First-principles data

When diffusion of the Ni vacancy in bulk fluorite NiSi2 is calculated with GGA-PBEsol (remark: not checked against measurements), the migration barrier E_m is 2.15 eV.

We ran r2SCAN+rVV10 + harmonic transition-state theory on rescaled rev-vdW-DF2 geometries and vibrations on migration of atomic carbon out toward the stepped (211) face of iridium (C areal density 1.4 nm⁻², from the energetically preferred site 2.15–4.3 Å below the surface to that in the top 2.15 Å) and found that its log10 of the rate coefficient in 1/s at 200 °C is -2.9, its log10 of the rate coefficient in 1/s at 300 °C is -0.1 and its log10 of the rate coefficient in 1/s at 400 °C is 1.8.

We ran r²SCAN on a substitutional phosphorus impurity at the oxygen site in rhombohedral ZnInGaO4 in R3m (ordered arrangement assumed, O-site local environment: 3 × Ga, 1 × Zn, charge q = +1, relaxed structure with off-center P) and found that its P off-centering distance d_off is 0.71 Å.

We ran r2SCAN+rVV10 on the reaction O-AlCl2* + OH → O-AlCl(OH)* + Cl (ligand's substitution by a radical; following O-H* + AlCl3 → O-AlCl2* + HCl; the grafted Al is bonded to one O and one OH of the surface) on α-cristobalite SiO2(101) with 4.9 single silanols per nm² (1.63 nm² cell) (remark: not checked against measurements) and found that its E_TS relative to the separated reactants is -0.89 eV and its reverse activation energy relative to the adsorbed products is 0.16 eV.